Relaxed structures from a DFT study of interstitial Na at the C core of the 90° Shockley partial in SiC (F-43m)

They can include metastable forms and reference structures, such as a clean host or a free molecule. Learned potentials proposed many of the starting structures, and made any amorphous part.

The defect in the dipole's cell (C288NaSi288, charge -1), relaxed in r2SCAN:
577
Lattice="15.0888 -15.1411 0.0158 16.9147 15.1411 -0.0209 0 0 12.3218" pbc="T T T"
C 15.721 -12.93 0.017
Si 17.466 -12.288 0.016
C 12.061 -10.418 0.014
C 17.398 -10.401 0.009
Si 13.84 -9.782 0.013
C 8.442 -7.883 0.016
C 13.821 -7.886 0.008
Si 15.604 -7.258 0.005
Si 22.67 -4.801 0.012
Si 6.601 -4.698 0.013
C 22.68 -2.951 0.006
C 27.836 -2.901 0.017
C 6.529 -2.806 0.009
Si 2.883 -2.198 0.017
C 2.639 -0.31 0.038
C 14.277 -0.315 -0.002
Si 27.568 0.247 0.018
Si 0.836 0.318 0.01
Si 6.059 0.36 0.019
C 27.281 2.166 -0.004
Si 23.524 2.771 0.001
Si 29.055 2.818 -0.002
Si 12.82 2.905 -0.004
C 18.149 4.729 -0.006
C 23.542 4.694 0.004
C 12.865 4.77 0.001
Si 19.948 5.348 -0.004
Si 25.35 5.33 -0.005
Si 14.627 5.383 -0.002
C 19.966 7.248 -0.001
C 9.339 7.25 -0.008
C 14.636 7.259 0.004
Si 11.1 7.876 0.016
Si 16.4 7.89 -0.001
Si 21.755 7.884 0.003
C 11.073 9.739 0.041
C 16.367 9.774 -0.001
C 21.733 9.786 -0.002
Si 12.82 10.382 0.009
Si 18.13 10.408 -0.004
C 18.042 12.295 -0.008
Si 14.464 12.925 -0.006
Si 24.418 -2.288 0.112
Si 10.908 0.505 0.136
C 24.481 -0.495 0.226
Si 8.813 0.509 1.167
C 9.406 -2.735 1.449
C 20.036 -10.367 1.53
Si 16.509 -9.776 1.549
C 11.13 -7.887 1.548
C 16.487 -7.889 1.545
C 21.778 -7.878 1.533
Si 12.929 -7.255 1.549
Si 18.256 -7.257 1.542
Si 23.55 -7.276 1.545
C 12.959 -5.354 1.547
C 18.273 -5.379 1.54
C 23.541 -5.428 1.55
C 7.549 -5.302 1.548
Si 20.045 -4.767 1.539
Si 9.364 -4.664 1.509
Si 14.762 -4.732 1.544
C 20.099 -2.891 1.533
C 14.862 -2.839 1.544
Si 21.864 -2.308 1.538
Si 11.33 -2.152 1.525
Si 16.676 -2.208 1.533
C 21.946 -0.423 1.5
C 16.907 -0.322 1.519
Si 18.732 0.3 1.489
Si 23.619 0.264 1.495
Si 30.222 0.299 1.524
C 3.27 2.227 1.539
C 13.641 2.222 1.536
C 18.947 2.19 1.518
C 8.45 2.322 1.466
Si 20.783 2.79 1.515
Si 26.326 2.756 1.518
Si 4.989 2.905 1.519
Si 15.418 2.851 1.534
Si 10.2 2.953 1.522
C 15.492 4.737 1.536
C 20.843 4.7 1.532
C 26.25 4.674 1.539
C 10.22 4.802 1.534
Si 6.701 5.407 1.506
Si 11.988 5.393 1.539
Si 17.272 5.367 1.534
C 22.666 7.247 1.545
C 11.987 7.256 1.549
C 17.29 7.258 1.538
Si 13.747 7.885 1.543
Si 19.071 7.888 1.538
C 13.715 9.758 1.548
C 19.044 9.784 1.538
Si 15.464 10.401 1.539
Si 20.823 10.428 1.537
C 15.383 12.283 1.533
Si 17.121 12.929 1.531
C 16.933 14.82 1.527
C 13.068 -12.942 1.559
Si 14.825 -12.302 1.559
C 14.744 -10.41 1.553
Si 11.144 -9.803 1.554
Si 7.543 -7.237 1.558
Si 25.285 -4.764 1.608
C 3.833 -2.816 1.56
Si 26.997 -2.237 1.591
Si 5.615 -2.146 1.571
C 27.098 -0.465 1.577
C 5.351 -0.258 1.617
C 11.747 -0.3 1.585
Si 3.496 0.341 1.57
Si 13.488 0.33 1.553
C 24.314 2.133 1.58
Si 22.652 5.32 1.554
C 25.247 -2.894 1.676
Na 25.508 0.604 2.748
C 9.089 -0.278 2.891
Si 8.598 -2.105 3.021
Si 21.267 0.254 3.049
Si 7.582 2.952 3.015
C 7.583 4.806 3.04
C 15.728 -12.929 3.101
Si 17.474 -12.288 3.099
C 12.067 -10.414 3.095
C 17.401 -10.404 3.089
Si 13.845 -9.779 3.092
Si 19.154 -9.761 3.081
C 8.44 -7.891 3.096
C 13.824 -7.886 3.088
C 19.131 -7.89 3.08
Si 15.606 -7.257 3.085
Si 20.895 -7.272 3.075
Si 10.234 -7.236 3.085
C 15.634 -5.369 3.083
C 20.896 -5.418 3.078
C 10.252 -5.306 3.071
Si 22.664 -4.835 3.081
Si 12.074 -4.706 3.086
Si 17.418 -4.74 3.08
Si 6.652 -4.642 3.095
C 22.651 -3.011 3.076
C 17.507 -2.854 3.077
C 27.874 -2.907 3.127
C 12.153 -2.807 3.094
C 6.649 -2.673 3.094
Si 2.877 -2.2 3.095
Si 14.009 -2.192 3.087
Si 19.293 -2.233 3.075
C 2.649 -0.309 3.096
C 14.277 -0.308 3.107
C 19.481 -0.345 3.066
C 29.52 -0.346 3.131
Si 27.763 0.216 3.075
Si 0.851 0.318 3.088
Si 10.858 0.349 3.088
Si 16.082 0.322 3.079
C 21.633 2.143 3.085
C 11.012 2.24 3.056
C 16.274 2.21 3.071
C 27.302 2.161 3.083
C 5.828 2.352 3.071
Si 18.076 2.836 3.063
Si 29.067 2.829 3.078
Si 12.785 2.86 3.07
C 12.844 4.741 3.077
C 18.154 4.732 3.071
C 23.544 4.669 3.118
Si 25.351 5.318 3.089
Si 9.345 5.41 3.068
Si 14.616 5.368 3.076
Si 19.953 5.352 3.072
C 14.628 7.248 3.081
C 9.34 7.262 3.075
C 19.976 7.26 3.075
Si 11.105 7.873 3.089
Si 16.396 7.884 3.078
Si 21.77 7.9 3.081
C 11.088 9.73 3.11
C 16.364 9.77 3.08
C 21.764 9.825 3.076
Si 12.834 10.374 3.1
Si 18.127 10.405 3.078
C 18.039 12.294 3.075
Si 14.505 12.903 3.087
Si 6.022 0.502 3.219
Si 23.504 2.736 3.155
Si 24.328 -2.298 3.257
C 23.762 -0.537 3.852
Si 8.111 0.513 4.251
C 22.249 -0.51 4.426
C 8.441 2.323 4.549
Si 14.832 -12.296 4.644
C 14.746 -10.405 4.635
C 20.035 -10.363 4.631
Si 11.156 -9.783 4.633
Si 16.512 -9.773 4.63
C 11.139 -7.875 4.625
C 16.489 -7.888 4.626
C 21.779 -7.877 4.617
Si 12.933 -7.25 4.626
Si 18.258 -7.256 4.62
Si 23.548 -7.274 4.63
Si 7.542 -7.238 4.636
C 12.964 -5.354 4.622
C 18.277 -5.38 4.62
C 23.544 -5.421 4.634
C 7.548 -5.305 4.633
Si 20.051 -4.771 4.617
Si 9.361 -4.667 4.623
Si 14.765 -4.732 4.622
C 20.111 -2.902 4.615
C 3.816 -2.835 4.63
C 14.866 -2.843 4.621
C 9.399 -2.737 4.619
Si 21.882 -2.334 4.606
Si 26.976 -2.272 4.639
Si 11.286 -2.154 4.649
Si 16.675 -2.207 4.617
Si 5.581 -2.148 4.632
C 26.788 -0.372 4.585
C 16.9 -0.321 4.619
Si 13.422 0.342 4.643
Si 18.695 0.311 4.602
C 3.264 2.227 4.629
C 13.628 2.224 4.615
C 18.93 2.202 4.609
Si 15.415 2.849 4.61
Si 20.759 2.815 4.609
Si 26.371 2.801 4.648
Si 4.985 2.91 4.623
Si 10.194 2.908 4.594
C 15.489 4.736 4.615
C 20.833 4.717 4.617
C 26.286 4.708 4.623
C 10.216 4.773 4.603
Si 22.644 5.334 4.637
Si 6.703 5.405 4.591
Si 11.982 5.382 4.618
Si 17.271 5.364 4.612
C 11.985 7.248 4.627
C 17.288 7.254 4.617
C 22.662 7.254 4.625
Si 13.749 7.873 4.625
Si 19.069 7.883 4.617
C 13.723 9.74 4.632
C 19.041 9.777 4.617
Si 15.471 10.391 4.627
Si 20.817 10.418 4.616
C 15.399 12.274 4.63
Si 17.136 12.927 4.625
C 16.977 14.822 4.635
C 13.073 -12.934 4.651
Si 25.303 -4.808 4.669
C 25.283 -2.961 4.718
C 5.177 -0.285 4.686
C 11.563 -0.268 4.692
Si 3.436 0.333 4.657
Si 30.276 0.315 4.656
C 24.576 2.127 4.722
Si 24.967 0.222 5.062
C 7.833 -0.285 5.959
Si 21.462 0.252 6.026
Si 19.314 -2.224 6.144
Si 8.32 -2.139 6.094
C 19.589 -0.34 6.094
Si 16.067 0.323 6.148
Si 27.591 0.253 6.126
C 21.676 2.155 6.119
C 5.881 2.256 6.147
C 11.068 2.35 6.15
Si 18.067 2.843 6.147
Si 7.592 2.937 6.102
C 7.582 4.792 6.125
Si 9.346 5.393 6.143
C 15.731 -12.926 6.188
Si 17.473 -12.283 6.182
C 12.06 -10.415 6.177
C 17.403 -10.396 6.172
Si 13.842 -9.779 6.175
Si 19.154 -9.741 6.163
C 8.441 -7.885 6.176
C 13.822 -7.884 6.169
C 19.138 -7.869 6.161
Si 15.606 -7.255 6.166
Si 20.907 -7.253 6.157
Si 10.239 -7.244 6.165
C 15.636 -5.365 6.164
C 20.923 -5.382 6.16
C 10.267 -5.331 6.151
Si 22.7 -4.785 6.173
Si 6.601 -4.698 6.173
Si 12.083 -4.717 6.162
Si 17.423 -4.736 6.159
C 22.749 -2.904 6.171
C 27.855 -2.915 6.184
C 6.529 -2.806 6.17
C 12.183 -2.825 6.16
C 17.517 -2.848 6.156
Si 2.89 -2.199 6.185
Si 14.017 -2.198 6.16
C 2.655 -0.311 6.215
C 14.272 -0.313 6.161
C 29.396 -0.341 6.162
Si 0.862 0.321 6.201
Si 6.061 0.361 6.181
C 16.264 2.212 6.153
C 27.286 2.154 6.183
Si 23.541 2.753 6.2
Si 29.062 2.827 6.171
Si 12.819 2.905 6.155
C 18.147 4.733 6.155
C 23.546 4.681 6.175
C 12.864 4.771 6.159
Si 25.352 5.325 6.163
Si 14.627 5.382 6.159
Si 19.945 5.352 6.157
C 9.34 7.245 6.151
C 14.636 7.256 6.165
C 19.965 7.251 6.159
Si 11.104 7.861 6.172
Si 16.401 7.886 6.162
Si 21.754 7.885 6.163
C 11.082 9.72 6.197
C 16.37 9.769 6.166
C 21.733 9.787 6.158
Si 12.831 10.36 6.169
Si 18.134 10.404 6.162
C 18.049 12.292 6.164
Si 14.485 12.903 6.162
Si 24.525 -2.33 6.313
Si 10.907 0.505 6.296
C 25.081 -0.51 6.81
Si 8.813 0.508 7.327
C 26.605 -0.495 7.525
C 9.406 -2.734 7.61
C 22.135 -0.384 7.604
Si 18.731 0.31 7.648
C 8.449 2.321 7.627
C 13.069 -12.937 7.724
Si 14.827 -12.297 7.723
C 14.744 -10.406 7.714
C 20.036 -10.367 7.692
Si 11.132 -9.808 7.716
Si 16.51 -9.772 7.711
C 11.128 -7.889 7.709
C 16.49 -7.885 7.706
C 21.776 -7.882 7.694
Si 12.927 -7.256 7.71
Si 18.26 -7.251 7.702
Si 23.547 -7.292 7.704
Si 7.543 -7.234 7.718
C 12.959 -5.354 7.707
C 18.284 -5.371 7.699
C 23.54 -5.448 7.71
C 7.549 -5.3 7.709
Si 20.06 -4.754 7.698
Si 9.364 -4.663 7.67
Si 14.763 -4.731 7.704
C 20.133 -2.872 7.687
C 3.837 -2.817 7.725
C 14.862 -2.838 7.704
Si 21.91 -2.275 7.693
Si 26.969 -2.334 7.732
Si 11.328 -2.152 7.686
Si 16.677 -2.206 7.694
Si 5.619 -2.147 7.734
C 11.745 -0.3 7.747
C 16.908 -0.319 7.68
Si 3.509 0.343 7.739
Si 13.484 0.331 7.715
Si 30.194 0.307 7.704
C 3.275 2.228 7.703
C 13.638 2.223 7.697
C 18.946 2.199 7.678
Si 26.273 2.718 7.715
Si 20.786 2.801 7.678
Si 4.992 2.905 7.681
Si 15.416 2.853 7.696
Si 10.199 2.951 7.683
C 15.49 4.738 7.699
C 20.841 4.708 7.693
C 26.244 4.663 7.699
C 10.219 4.799 7.695
Si 22.65 5.328 7.715
Si 6.701 5.404 7.667
Si 11.988 5.388 7.7
Si 17.271 5.368 7.697
C 11.987 7.249 7.712
C 17.29 7.257 7.701
C 22.665 7.252 7.703
Si 13.747 7.878 7.708
Si 19.071 7.888 7.7
C 13.715 9.753 7.715
C 19.046 9.782 7.702
Si 15.465 10.395 7.706
Si 20.825 10.427 7.699
C 15.381 12.278 7.704
Si 17.12 12.927 7.7
C 16.913 14.819 7.699
Si 25.291 -4.838 7.776
C 5.359 -0.258 7.781
C 24.373 2.108 7.786
C 25.263 -3.002 7.858
Si 23.881 0.231 7.996
C 9.088 -0.277 9.053
Si 21.316 0.257 9.144
Si 19.153 -9.761 9.242
C 13.821 -7.889 9.248
C 19.13 -7.89 9.241
Si 15.605 -7.258 9.245
Si 20.894 -7.274 9.236
Si 10.234 -7.234 9.246
C 15.636 -5.368 9.242
C 20.895 -5.42 9.237
C 10.252 -5.305 9.232
Si 22.664 -4.848 9.241
Si 12.074 -4.706 9.247
Si 17.421 -4.737 9.238
C 22.662 -3.027 9.226
C 17.515 -2.851 9.232
Si 14.009 -2.191 9.247
Si 19.306 -2.227 9.224
Si 8.598 -2.105 9.183
C 19.516 -0.338 9.199
C 29.298 -0.337 9.197
Si 0.848 0.32 9.245
Si 10.857 0.349 9.25
Si 16.081 0.324 9.238
Si 27.416 0.258 9.177
C 11.011 2.24 9.218
C 16.273 2.212 9.231
C 21.647 2.151 9.235
C 27.253 2.162 9.229
C 5.83 2.351 9.233
Si 18.076 2.839 9.223
Si 29.041 2.815 9.231
Si 7.582 2.95 9.177
Si 12.784 2.86 9.233
C 12.843 4.741 9.24
C 18.154 4.734 9.232
C 7.582 4.803 9.201
Si 25.351 5.325 9.244
Si 9.344 5.404 9.231
Si 14.615 5.367 9.239
Si 19.953 5.354 9.234
C 14.627 7.247 9.246
C 9.338 7.254 9.238
C 19.976 7.261 9.238
Si 16.395 7.883 9.242
Si 21.77 7.904 9.241
C 16.364 9.768 9.244
C 21.765 9.826 9.237
Si 18.128 10.404 9.24
C 18.037 12.291 9.236
Si 14.465 12.916 9.238
C 15.73 -12.928 9.259
Si 17.475 -12.287 9.26
C 12.054 -10.423 9.253
C 17.4 -10.403 9.25
Si 13.836 -9.785 9.252
C 8.44 -7.885 9.255
Si 6.653 -4.641 9.256
C 27.843 -2.897 9.283
C 12.153 -2.806 9.255
C 6.651 -2.673 9.256
Si 2.877 -2.201 9.257
C 2.647 -0.309 9.255
C 14.276 -0.307 9.267
Si 23.529 2.762 9.315
C 23.54 4.687 9.271
Si 11.106 7.856 9.259
C 11.086 9.704 9.286
Si 12.823 10.367 9.263
Si 24.343 -2.34 9.392
Si 6.026 0.502 9.382
C 23.816 -0.503 9.768
Si 8.112 0.513 10.415
C 22.267 -0.522 10.512
Si 21.884 -2.346 10.749
Si 18.708 0.309 10.743
Si 30.184 0.308 10.745
C 8.442 2.323 10.712
C 13.055 -12.937 10.788
Si 14.819 -12.303 10.795
C 14.74 -10.41 10.793
C 20.033 -10.365 10.791
Si 11.151 -9.785 10.794
Si 16.507 -9.777 10.79
C 11.139 -7.875 10.785
C 16.485 -7.89 10.786
C 21.775 -7.882 10.777
Si 12.933 -7.251 10.787
Si 18.255 -7.258 10.781
Si 23.544 -7.279 10.792
Si 7.542 -7.235 10.796
C 12.964 -5.354 10.782
C 18.274 -5.381 10.779
C 23.533 -5.431 10.796
C 7.549 -5.304 10.795
Si 20.048 -4.773 10.776
Si 25.287 -4.807 10.836
Si 9.361 -4.666 10.784
Si 14.766 -4.732 10.782
C 20.108 -2.9 10.765
C 3.816 -2.836 10.79
C 14.868 -2.843 10.779
C 9.399 -2.736 10.78
Si 26.934 -2.254 10.819
Si 11.287 -2.154 10.81
Si 16.678 -2.207 10.773
Si 5.581 -2.148 10.793
C 26.726 -0.365 10.757
C 5.177 -0.285 10.846
C 16.908 -0.322 10.769
Si 3.434 0.332 10.814
Si 13.423 0.342 10.804
C 3.264 2.227 10.789
C 13.628 2.224 10.777
C 18.932 2.2 10.763
C 24.551 2.162 10.847
Si 15.415 2.848 10.772
Si 20.761 2.809 10.76
Si 26.34 2.801 10.79
Si 4.985 2.909 10.784
Si 10.195 2.908 10.757
C 15.489 4.736 10.778
C 20.835 4.715 10.776
C 26.282 4.712 10.78
C 10.216 4.773 10.767
Si 22.641 5.345 10.792
Si 6.701 5.402 10.752
Si 11.982 5.381 10.784
Si 17.272 5.364 10.775
C 11.984 7.245 10.797
C 17.289 7.254 10.78
C 22.661 7.261 10.784
Si 13.746 7.877 10.788
Si 19.07 7.883 10.779
C 13.716 9.748 10.794
C 19.041 9.776 10.778
Si 15.462 10.401 10.783
Si 20.818 10.418 10.777
C 15.377 12.286 10.777
Si 17.117 12.931 10.773
C 16.923 14.823 10.751
C 25.245 -2.961 10.879
C 11.563 -0.268 10.854
Si 24.922 0.261 11.016
C 7.832 -0.285 12.123
C 19.575 -0.349 12.238
Si 21.459 0.23 12.157
Si 19.149 -9.747 12.323
C 19.13 -7.878 12.322
Si 20.898 -7.262 12.318
Si 10.24 -7.243 12.325
C 15.633 -5.367 12.324
C 20.902 -5.401 12.321
C 10.268 -5.33 12.312
Si 12.084 -4.717 12.322
Si 17.419 -4.74 12.32
C 17.512 -2.852 12.314
C 12.184 -2.825 12.32
Si 14.02 -2.198 12.32
Si 19.307 -2.23 12.299
Si 8.32 -2.139 12.255
C 29.412 -0.326 12.281
Si 16.074 0.321 12.305
C 21.67 2.143 12.273
C 16.267 2.21 12.312
C 5.88 2.256 12.308
C 11.069 2.35 12.312
Si 18.071 2.837 12.306
Si 7.591 2.938 12.263
C 7.581 4.793 12.287
Si 9.345 5.397 12.305
